Relaxed structures from a DFT study of the reaction GeH4 → GeH3* + H* (dissociative adsorption) on bare Al(111)

They can include metastable forms and reference structures, such as a clean host or a free molecule. Learned potentials proposed many of the starting structures, and made any amorphous part.

A slab (Al64GeH4), relaxed in r2SCAN+rVV10 with the first 32 atoms held:
69
Lattice="11.281 0 0 -5.6405 9.7696 0 0 0 25" pbc="T T F"
Al 0 1.628 6
Al 2.82 1.628 6
Al 5.641 1.628 6
Al 8.461 1.628 6
Al -1.41 4.071 6
Al 1.41 4.071 6
Al 4.23 4.071 6
Al 7.051 4.071 6
Al -2.82 6.513 6
Al 0 6.513 6
Al 2.82 6.513 6
Al 5.641 6.513 6
Al -4.23 8.956 6
Al -1.41 8.956 6
Al 1.41 8.956 6
Al 4.23 8.956 6
Al 1.41 0.814 8.303
Al 4.23 0.814 8.303
Al 7.051 0.814 8.303
Al 9.871 0.814 8.303
Al 0 3.257 8.303
Al 2.82 3.257 8.303
Al 5.64 3.257 8.303
Al 8.461 3.257 8.303
Al -1.41 5.699 8.303
Al 1.41 5.699 8.303
Al 4.23 5.699 8.303
Al 7.051 5.699 8.303
Al -2.82 8.141 8.303
Al 0 8.141 8.303
Al 2.82 8.141 8.303
Al 5.641 8.141 8.303
Al 8.462 -0.001 10.589
Al 11.28 -0.001 10.589
Al -1.411 2.443 10.589
Al 1.407 2.444 10.579
Al 4.233 2.443 10.575
Al 7.053 2.442 10.586
Al -2.82 4.885 10.59
Al -0.002 4.886 10.588
Al 2.819 4.887 10.582
Al 5.643 4.886 10.585
Al -4.23 7.326 10.589
Al -1.41 7.326 10.589
Al 1.411 7.327 10.589
Al 4.23 7.328 10.589
Al -2.821 9.766 10.58
Al 0.002 9.767 10.586
Al 0.001 1.63 12.905
Al 2.82 1.628 12.876
Al 5.641 1.626 12.893
Al 8.461 1.628 12.905
Al -1.412 4.071 12.907
Al 1.409 4.072 12.895
Al 4.231 4.072 12.886
Al 7.049 4.069 12.906
Al -2.821 6.512 12.907
Al -0.001 6.513 12.906
Al 2.82 6.513 12.906
Al 5.641 6.513 12.905
Al -4.231 8.956 12.903
Al -1.41 8.956 12.902
Al 1.411 8.954 12.907
Al 4.231 8.956 12.908
H 2.676 1.462 16.065
H 4.999 2.324 16.22
H 3.081 3.903 16.249
Ge 3.566 2.529 16.692
H 3.503 2.424 18.209

A slab (Al64GeH4), relaxed in r2SCAN+rVV10 with the first 32 atoms held:
69
Lattice="11.281 0 0 -5.6405 9.7696 0 0 0 25" pbc="T T F"
Al 0 1.628 6
Al 2.82 1.628 6
Al 5.64 1.628 6
Al 8.461 1.628 6
Al -1.41 4.071 6
Al 1.41 4.071 6
Al 4.23 4.071 6
Al 7.051 4.071 6
Al -2.82 6.513 6
Al 0 6.513 6
Al 2.82 6.513 6
Al 5.64 6.513 6
Al -4.23 8.956 6
Al -1.41 8.956 6
Al 1.41 8.956 6
Al 4.23 8.956 6
Al 1.41 0.814 8.303
Al 4.23 0.814 8.303
Al 7.051 0.814 8.303
Al 9.871 0.814 8.303
Al 0 3.257 8.303
Al 2.82 3.257 8.303
Al 5.64 3.257 8.303
Al 8.461 3.257 8.303
Al -1.41 5.699 8.303
Al 1.41 5.699 8.303
Al 4.23 5.699 8.303
Al 7.051 5.699 8.303
Al -2.82 8.141 8.303
Al 0 8.141 8.303
Al 2.82 8.141 8.303
Al 5.64 8.141 8.303
Al 5.642 0 10.588
Al 8.459 0 10.589
Al 11.279 -0.001 10.58
Al 1.41 2.444 10.58
Al 4.233 2.444 10.585
Al 7.051 2.443 10.589
Al 9.868 2.444 10.586
Al -2.82 4.884 10.59
Al -0.001 4.886 10.589
Al 2.821 4.886 10.589
Al 5.641 4.884 10.589
Al -1.409 7.326 10.589
Al 1.41 7.327 10.588
Al 4.23 7.326 10.589
Al 7.051 7.324 10.584
Al -2.818 9.769 10.579
Al -0.001 1.628 12.889
Al 2.821 1.628 12.887
Al 5.64 1.628 12.906
Al 8.461 1.628 12.906
Al -1.41 4.07 12.907
Al 1.41 4.071 12.903
Al 4.23 4.07 12.906
Al 7.051 4.071 12.907
Al -2.82 6.514 12.906
Al 0 6.513 12.907
Al 2.82 6.513 12.907
Al 5.64 6.514 12.906
Al -4.23 8.954 12.885
Al -1.41 8.955 12.901
Al 1.41 8.955 12.907
Al 4.23 8.955 12.902
H 2.727 1.431 16.075
H 0.254 1.597 16.118
H -4.294 9.141 16.056
Ge 1.451 0.789 16.606
H 1.475 0.758 18.129

A slab (Al64GeH4), relaxed in r2SCAN+rVV10 with the first 32 atoms held:
69
Lattice="11.281 0 0 -5.6405 9.7696 0 0 0 25" pbc="T T F"
Al 0 1.628 6
Al 2.82 1.628 6
Al 5.641 1.628 6
Al 8.461 1.628 6
Al -1.41 4.071 6
Al 1.41 4.071 6
Al 4.23 4.071 6
Al 7.051 4.071 6
Al -2.82 6.513 6
Al 0 6.513 6
Al 2.82 6.513 6
Al 5.641 6.513 6
Al -4.23 8.956 6
Al -1.41 8.956 6
Al 1.41 8.956 6
Al 4.23 8.956 6
Al 1.41 0.814 8.303
Al 4.23 0.814 8.303
Al 7.051 0.814 8.303
Al 9.871 0.814 8.303
Al 0 3.257 8.303
Al 2.82 3.257 8.303
Al 5.64 3.257 8.303
Al 8.461 3.257 8.303
Al -1.41 5.699 8.303
Al 1.41 5.699 8.303
Al 4.23 5.699 8.303
Al 7.051 5.699 8.303
Al -2.82 8.141 8.303
Al 0 8.141 8.303
Al 2.82 8.141 8.303
Al 5.641 8.141 8.303
Al 0.006 0.002 10.569
Al 2.815 0.024 10.608
Al 5.639 0.001 10.562
Al 8.461 0.001 10.574
Al -1.408 2.446 10.57
Al 4.211 2.432 10.597
Al 7.052 2.447 10.578
Al -2.821 4.89 10.578
Al 0.022 4.866 10.608
Al 2.798 4.869 10.598
Al 5.644 4.888 10.578
Al -4.227 7.326 10.58
Al -1.418 7.322 10.578
Al 1.41 7.328 10.563
Al 4.236 7.326 10.577
Al 1.434 2.46 10.657
Al -0.031 1.615 12.861
Al 5.659 1.621 12.865
Al 8.452 1.625 12.883
Al -1.438 4.069 12.868
Al 4.243 4.078 12.856
Al 7.051 4.073 12.89
Al -2.826 6.512 12.893
Al -0.004 6.529 12.861
Al 2.823 6.535 12.86
Al 5.642 6.515 12.888
Al -4.245 8.933 12.87
Al -1.396 8.939 12.859
Al 1.411 8.959 12.876
Al 4.226 8.955 12.882
Al 2.836 1.597 13.099
Al 1.394 4.096 13.166
H 1.39 4.124 14.782
Ge 2.871 1.463 15.618
H 3.488 0.141 16.11
H 1.471 1.543 16.239
H 3.709 2.587 16.245

A slab (Al64GeH4), relaxed in r2SCAN+rVV10 with the first 32 atoms held:
69
Lattice="11.281 0 0 -5.6405 9.7696 0 0 0 25" pbc="T T F"
Al 0 1.628 6
Al 2.82 1.628 6
Al 5.641 1.628 6
Al 8.461 1.628 6
Al -1.41 4.071 6
Al 1.41 4.071 6
Al 4.23 4.071 6
Al 7.051 4.071 6
Al -2.82 6.513 6
Al 0 6.513 6
Al 2.82 6.513 6
Al 5.641 6.513 6
Al -4.23 8.956 6
Al -1.41 8.956 6
Al 1.41 8.956 6
Al 4.23 8.956 6
Al 1.41 0.814 8.303
Al 4.23 0.814 8.303
Al 7.051 0.814 8.303
Al 9.871 0.814 8.303
Al 0 3.257 8.303
Al 2.82 3.257 8.303
Al 5.64 3.257 8.303
Al 8.461 3.257 8.303
Al -1.41 5.699 8.303
Al 1.41 5.699 8.303
Al 4.23 5.699 8.303
Al 7.051 5.699 8.303
Al -2.82 8.141 8.303
Al 0 8.141 8.303
Al 2.82 8.141 8.303
Al 5.641 8.141 8.303
Al 2.831 0.026 10.631
Al 5.633 0.004 10.607
Al 8.459 0 10.579
Al -1.402 2.442 10.579
Al 1.438 2.426 10.608
Al 4.213 2.421 10.629
Al 7.064 2.452 10.568
Al -2.816 4.883 10.58
Al 0.006 4.879 10.579
Al 2.823 4.882 10.573
Al 5.648 4.879 10.585
Al -4.221 7.323 10.584
Al -1.41 7.31 10.569
Al 1.409 7.329 10.58
Al 4.233 7.326 10.581
Al -5.637 9.768 10.572
Al -0.048 1.627 12.863
Al 8.465 1.631 12.899
Al 5.703 1.661 12.879
Al -1.42 4.077 12.896
Al 1.385 4.114 12.865
Al 4.231 4.071 12.876
Al 7.061 4.081 12.897
Al -2.825 6.493 12.895
Al 0.002 6.511 12.901
Al 2.824 6.516 12.9
Al 5.642 6.509 12.895
Al -4.23 8.944 12.876
Al -1.408 8.88 12.88
Al 1.427 8.949 12.881
Al 4.233 8.954 12.898
Al 2.733 1.671 13.159
H 4.419 0.707 13.756
Ge 2.552 1.78 15.67
H 1.304 2.533 16.154
H 2.493 0.386 16.316
H 3.757 2.493 16.306

A slab (Al64GeH4), relaxed in r2SCAN+rVV10 with the first 32 atoms held:
69
Lattice="11.281 0 0 -5.6405 9.7696 0 0 0 25" pbc="T T F"
Al 0 1.628 6
Al 2.82 1.628 6
Al 5.641 1.628 6
Al 8.461 1.628 6
Al -1.41 4.071 6
Al 1.41 4.071 6
Al 4.23 4.071 6
Al 7.051 4.071 6
Al -2.82 6.513 6
Al 0 6.513 6
Al 2.82 6.513 6
Al 5.641 6.513 6
Al -4.23 8.956 6
Al -1.41 8.956 6
Al 1.41 8.956 6
Al 4.23 8.956 6
Al 1.41 0.814 8.303
Al 4.23 0.814 8.303
Al 7.051 0.814 8.303
Al 9.871 0.814 8.303
Al 0 3.257 8.303
Al 2.82 3.257 8.303
Al 5.64 3.257 8.303
Al 8.461 3.257 8.303
Al -1.41 5.699 8.303
Al 1.41 5.699 8.303
Al 4.23 5.699 8.303
Al 7.051 5.699 8.303
Al -2.82 8.141 8.303
Al 0 8.141 8.303
Al 2.82 8.141 8.303
Al 5.641 8.141 8.303
Al 0.004 0 10.575
Al 2.829 0.025 10.629
Al 5.634 0.004 10.607
Al 8.459 0 10.579
Al -1.402 2.441 10.579
Al 1.437 2.427 10.607
Al 4.212 2.421 10.63
Al 7.064 2.452 10.567
Al -2.816 4.883 10.579
Al 0.004 4.878 10.577
Al 2.823 4.882 10.572
Al 5.648 4.879 10.584
Al -4.221 7.324 10.586
Al -1.412 7.31 10.569
Al 1.409 7.327 10.581
Al 4.233 7.326 10.582
Al -0.049 1.626 12.867
Al 8.462 1.627 12.898
Al 5.706 1.662 12.878
Al -1.421 4.075 12.892
Al 1.383 4.111 12.86
Al 4.241 4.073 12.875
Al 7.067 4.082 12.891
Al -2.821 6.497 12.898
Al 0.001 6.508 12.901
Al 2.825 6.505 12.903
Al 5.647 6.511 12.896
Al -1.408 8.884 12.879
Al 1.427 8.943 12.879
Al 4.232 8.95 12.901
Al -4.226 8.951 12.881
Al 2.734 1.679 13.164
H 4.415 0.705 13.75
Ge 2.614 1.881 15.673
H 1.486 2.804 16.158
H 3.916 2.457 16.258
H 2.39 0.53 16.374

A slab (Al64GeH4), relaxed in r2SCAN+rVV10 with the first 32 atoms held:
69
Lattice="11.281 0 0 -5.6405 9.7696 0 0 0 25" pbc="T T F"
Al 0 1.628 6
Al 2.82 1.628 6
Al 5.64 1.628 6
Al 8.461 1.628 6
Al -1.41 4.071 6
Al 1.41 4.071 6
Al 4.23 4.071 6
Al 7.051 4.071 6
Al -2.82 6.513 6
Al 0 6.513 6
Al 2.82 6.513 6
Al 5.64 6.513 6
Al -4.23 8.956 6
Al -1.41 8.956 6
Al 1.41 8.956 6
Al 4.23 8.956 6
Al 1.41 0.814 8.303
Al 4.23 0.814 8.303
Al 7.051 0.814 8.303
Al 9.871 0.814 8.303
Al 0 3.257 8.303
Al 2.82 3.257 8.303
Al 5.64 3.257 8.303
Al 8.461 3.257 8.303
Al -1.41 5.699 8.303
Al 1.41 5.699 8.303
Al 4.23 5.699 8.303
Al 7.051 5.699 8.303
Al -2.82 8.141 8.303
Al 0 8.141 8.303
Al 2.82 8.141 8.303
Al 5.64 8.141 8.303
Al 2.82 0.029 10.603
Al 5.642 0.002 10.561
Al 8.46 0.025 10.6
Al 11.279 0.002 10.561
Al 1.434 2.431 10.606
Al 4.202 2.431 10.608
Al 7.074 2.434 10.607
Al 9.847 2.433 10.608
Al -0.002 4.881 10.577
Al 2.82 4.883 10.568
Al 5.641 4.879 10.577
Al 8.46 4.881 10.569
Al -4.227 7.325 10.577
Al -1.415 7.324 10.576
Al 1.413 7.326 10.577
Al 4.228 7.324 10.576
Al 0.001 1.618 12.854
Al 5.64 1.619 12.854
Al -1.411 4.089 12.868
Al 1.41 4.088 12.868
Al 4.23 4.088 12.868
Al 7.05 4.087 12.872
Al -2.821 6.509 12.886
Al 0 6.515 12.882
Al 2.819 6.515 12.886
Al 5.64 6.514 12.882
Al -4.24 8.944 12.864
Al -1.405 8.942 12.861
Al 1.403 8.946 12.868
Al 4.235 8.943 12.865
Al 8.461 1.628 13.127
Al 2.816 1.628 13.201
H 2.828 1.632 14.816
Ge 8.52 1.653 15.645
H 8.543 0.24 16.248
H 9.765 2.371 16.19
H 7.305 2.369 16.255
